hexagonal AlTi<sub>4</sub>ON<sub>2</sub> (P6<sub>3</sub>/mmc); DFT-r2SCAN; density ρ: 4.79 g cm⁻³; energy above the convex hull of competing phases: 32 meV/atom; E<sub>coh</sub>: 6.15 eV/atom; N(E<sub>F</sub>): 0.42 per eV per atom
CrB-type PrGa; DFT-r2SCAN; density ρ: 6.48 g cm⁻³; energy above the convex hull of competing phases: -19 meV/atom; N(E<sub>F</sub>): 0.81 per eV per atom
orthorhombic Y<sub>3</sub>CTe (Cmcm); DFT-r2SCAN; density ρ: 5.74 g cm⁻³; energy above the convex hull of competing phases: -21 meV/atom; E<sub>coh</sub>: 5.35 eV/atom; N(E<sub>F</sub>): 0.52 per eV per atom
monoclinic ZnIn<sub>2</sub>SeS<sub>3</sub> (P2/m); DFT-r2SCAN; density ρ: 4.57 g cm⁻³; energy above the convex hull of competing phases: 4 meV/atom; E<sub>coh</sub>: 3.33 eV/atom